Computed values

Q: What does r²SCAN give for hexagonal ThTlInF6 (space group P-6) (+3% equibiaxial strain in (0001), other strain components zero) (remark: without LO-TO splitting)?
A: The highest zone-center phonon frequency is 428 cm-1.

Task: estimate the RPA@r2SCAN result for TiCu2 (space group P6/mmm).
Answer: formation energy -0.07 eV/atom

Q: What does r²SCAN give for tetragonal Pb2SnGeP4 (space group I-4) (remark: without LO-TO splitting)?
A: The highest zone-center phonon frequency is 356 cm-1.

Task: estimate the HSE12 result for In2BC2 (space group I4/mmm).
Answer: volume 13.3 Å³/atom